TiRuNi2Si8 (space group Cmmm), at 12 GPa
functional: r2SCAN
computed VBM–CBM gap: 0.00 eV

Au3AsS3 (space group #160)
functional: PBE
computed VBM–CBM gap: 0.46 eV

Hf2SnGeO8 (space group #71)
functional: HSE06@PBE
computed VBM–CBM gap: 3.84 eV

Cd5MgS5Se (space group #156), at a pressure of 0.5 GPa
functional: HSE06@PBE
computed VBM–CBM gap: 1.79 eV

K2TaNbO6 (space group Fm-3m)
functional: r2SCAN
computed VBM–CBM gap: 2.15 eV
experiment: KTa0.5Nb0.5O3 (alloy): band gap 3.6 eV

YSc2InN4 (space group #119), -3% uniaxial strain parallel to [001]
functional: PBE0
computed VBM–CBM gap: 2.46 eV

Sn2Ge2SeTe3 (space group Pm), +1% biaxial strain in the (001) plane, other dimensions held
functional: LDA
computed VBM–CBM gap: 0.40 eV

Hf2TiVN4 (space group #10), (001) in-plane biaxial strain of -2.4%
functional: PBE
computed VBM–CBM gap: 0.00 eV